With MACE-MPA-0 (machine-learned potential), we obtain for a neutral vacant selenium site (Va_Se) in ordered HgTe0.75Se0.25 in P-43m (relative to the pure elements, supercell of 32 atoms) an E_f of 1.0 eV.

With PET-OMat-S+D3(BJ) (machine-learned potential), we obtain for a neutral vacant tellurium site (Va_Te) (next to 2 Bi and 1 Sb) in a sheet of BiSbTe3 (relative to the pure elements, supercell of 20 atoms) an E_f of 1.4 eV.

With LDA, we obtain for a neutral vacant aluminum site (Va_Al) in ordered In0.5Al0.5N in P3m1 (relative to the pure elements, supercell of 36 atoms) (remark: doubtful: it includes the strain energy of another functional's geometry) an E_f of 9.0 eV.

Calculations on a neutral vacant zinc site (Va_Zn) in ordered Mg0.5Zn0.5O in R-3m (relative to the pure elements, supercell of 52 atoms) with LDA (remark: doubtful: it includes the strain energy of another functional's geometry) yield an E_f of 5.2 eV.

With PBE, we obtain for a neutral vacant titanium site (Va_Ti) in TiN (supercell size: 32 atoms, chemical potential limit: N-rich) an E_f of -0.1 eV.

Calculations on a neutral vacant silicon site (Va_Si) (4-fold site) in ordered Ge0.5Si2.5N4 in R-3m (relative to the pure elements, supercell of 28 atoms) with SevenNet-l3i5 (machine-learned potential) yield an E_f of 9.7 eV.

Calculations on a neutral vacant magnesium site (Va_Mg) (next to 8 Cu and 4 Mg) in Mg3Cu5 in C222 (supercell size: 32 atoms, chemical potential limit: Mg-rich) with PET-OMAD-S (machine-learned potential) yield an E_f of 0.8 eV.

Calculations on a neutral Te vacancy (site 3 of 4) in Ge5STe4 in Cm (30-atom cell, from the pure elements) with PET-OMAD-S (machine-learned potential) yield an E_f of 2.2 eV.

Calculations on a neutral vacant boron site (Va_B) in CrB-type NiB (supercell size: 24 atoms, chemical potential limit: B-rich) with r2SCAN (remark: doubtful: it includes the strain energy of another functional's geometry) yield an E_f of 0.3 eV.

Calculations on a neutral vacant carbon site (Va_C) in Y3C2I in P-3m1 (relative to the pure elements, supercell of 24 atoms) with PET-OMat-S (machine-learned potential) yield an E_f of 1.3 eV.

With PBE, we obtain for a neutral selenium-on-nickel antisite defect (Se_Ni) in ullmannite-type NiSbSe (relative to the pure elements, supercell of 24 atoms) (remark: doubtful: it includes the strain energy of another functional's geometry) an E_f of 2.5 eV.

Calculations on a neutral Br vacancy in ZrNBr in Pmmn (24-atom cell, from the pure elements) with PET-OMat-S+D3(BJ) (machine-learned potential) yield an E_f of 3.3 eV.